TaW2ReSe8 (Pmm2) was studied in LDA, where its DOS near EF (about ±0.4 eV) equals 0.388 states/eV per atom.
WVSe2Te2 (P3m1) (on the lattice of WMoSe2Te2) was studied in PBE, where its DOS near EF (about ±0.4 eV) equals 0.306 states/eV per atom, its spin polarization near EF equals -24.65 % and its largest on-site spin moment equals 1.214 μ_B.
Zn7MnAs4 (P-42m) (at 1 GPa) was studied in RPBE, where its DOS near EF (about ±0.4 eV) equals 0.371 states/eV per atom, its spin polarization near EF equals 3.32 % and its largest on-site spin moment equals 2.829 μ_B.
PbSi5Ge6 (P3m1) was studied in PBEsol, where its DOS near EF (about ±0.4 eV) equals 0.138 states/eV per atom.
Within r²SCAN, WMo3N2 (Cm) (-1.5% biaxial strain in the (001) plane) is found to have a DOS near EF (about ±0.4 eV) of 0.584 states/eV per atom, a strain energy per atom of 9.246 meV per atom and a mean in-plane stress (negative in compression) of -7.323 GPa.
HfTi3Si4 (P21/m) (P21/m order with 40% unlike pairs) was studied in LAK, where its DOS near EF (about ±0.4 eV) equals 0.334 states/eV per atom.
Within PBEsol, TaSTe (F-43m) (remark: doubtful) is found to have a DOS near EF (about ±0.4 eV) of 0.632 states/eV per atom.
Within r²SCAN, Cu (copper) is found to have a DOS near EF (about ±0.4 eV) of 0.295 states/eV per atom and a frequency of the highest optical mode at Γ in the computed cell of 254.2 cm^-1.
HfZrTa2Te8 (P2/m) (-1.2% uniaxial strain along [010]) was studied in LDA, where its DOS near EF (about ±0.4 eV) equals 0.475 states/eV per atom.
Nb4WSi (P4/mcc) (on the lattice of Nb4FeSi) was studied in LDA, where its DOS near EF (about ±0.4 eV) equals 0.961 states/eV per atom.
WMo3N4 (P3m1) was studied in r²SCAN, where its DOS near EF (about ±0.4 eV) equals 0.353 states/eV per atom.
Within PBEsol, Li4Fe3NiO8 (R-3m) (-3.6% biaxial strain in the (0001) plane, other dimensions held) is found to have a DOS near EF (about ±0.4 eV) of 0.592 states/eV per atom, a spin polarization near EF of -55.17 %, a largest on-site spin moment of 1.060 μ_B and a mean in-plane stress (negative in compression) of -16.72 GPa.
Within TPSS, TiRuO4 (P21/c) is found to have a DOS near EF (about ±0.4 eV) of 0.467 states/eV per atom, a spin polarization near EF of -54.37 % and a largest on-site spin moment of 0.996 μ_B.
HfNb3N4 (C2/m) was studied in PBE, where its DOS near EF (about ±0.4 eV) equals 0.311 states/eV per atom and its ΔE vs. Imm2 order equals -3.284 meV per atom.
Within vdW-DF-C09, Ta3Ir2Co6Al (Cm) (at 3 GPa) is found to have a DOS near EF (about ±0.4 eV) of 1.107 states/eV per atom.
Within optB86b-vdW, Fe3CoPt3Ni5 (Pmm2) is found to have a DOS near EF (about ±0.4 eV) of 0.922 states/eV per atom, a spin polarization near EF of -50.35 % and a largest on-site spin moment of 2.928 μ_B.
Within PW91, Sn6Pb5Si (P1) is found to have a DOS near EF (about ±0.4 eV) of 0.233 states/eV per atom.
Within rev-vdW-DF2, PbSiCSn (P3m1) (at 2 GPa) is found to have a DOS near EF (about ±0.4 eV) of 0.349 states/eV per atom.
PdCu5Sn6 (P-3m1) was studied in PBEsol, where its DOS near EF (about ±0.4 eV) equals 0.333 states/eV per atom.
Within PBE, CrS2 (Fd-3m) (spins ferromagnetic) is found to have a DOS near EF (about ±0.4 eV) of 0.659 states/eV per atom, a spin polarization near EF of 79.86 % and a largest on-site spin moment of 2.147 μ_B.
Within r2SCAN+rVV10, V2TaNbO8 (Pm) (spins alternating (010) planes) is found to have a DOS near EF (about ±0.4 eV) of 0.397 states/eV per atom and a largest on-site spin moment of 1.385 μ_B.
Within PBEsol+SOC, Te (tellurium) (C2/m) (remark: doubtful: the k-mesh, or the interpolation on it, may be too coarse) is found to have a DOS near EF (about ±0.4 eV) of 0.486 states/eV per atom.
Within PBE, Hf2NbCr2C5 (R3m) (spins ferromagnetic) is found to have a DOS near EF (about ±0.4 eV) of 0.415 states/eV per atom, a spin polarization near EF of 30.48 % and a largest on-site spin moment of 1.562 μ_B.
CrFeNi2P2 (P-62m) was studied in PBEsol, where its DOS near EF (about ±0.4 eV) equals 0.797 states/eV per atom, its spin polarization near EF equals -21.34 % and its largest on-site spin moment equals 1.643 μ_B.
RuWO5 (P4/nmm) was studied in LDA, where its DOS near EF (about ±0.4 eV) equals 0.360 states/eV per atom and its largest on-site spin moment equals 0.000 μ_B.
Within PBE, Ti3C2Ge (P63/mmc) (-2% uniaxial strain along [1-100]) is found to have a DOS near EF (about ±0.4 eV) of 0.308 states/eV per atom.
TaSi5C6 (P3m1) was studied in GFN1-xTB (tight binding), where its DOS near EF (about ±0.4 eV) equals 0.213 states/eV per atom.
Within PBEsol, ZrNb5CN5 (P3m1) (+3% uniaxial strain along [11-20]) is found to have a DOS near EF (about ±0.4 eV) of 0.299 states/eV per atom, a strain energy per atom of 13.77 meV per atom and a uniaxial stress (+ tensile, − compressive) of 13.85 GPa.
Ti2NbVO8 (C2/m) (at 1.5 GPa) was studied in LDA, where its DOS near EF (about ±0.4 eV) equals 0.402 states/eV per atom, its spin polarization near EF equals 64.96 % and its largest on-site spin moment equals 1.192 μ_B.
Within optB86b-vdW, NbW3S2Se6 (Cm) (remark: doubtful: the average over energy may be far from the value at the Fermi level itself, and can even change the other way) is found to have a DOS near EF (about ±0.4 eV) of 0.271 states/eV per atom.
spinel MgTi2O4 (at 10 GPa) was studied in r²SCAN, where its DOS near EF (about ±0.4 eV) equals 0.542 states/eV per atom.
Within rSCAN, W2Re2SeTe7 (Pm) is found to have a DOS near EF (about ±0.4 eV) of 0.366 states/eV per atom.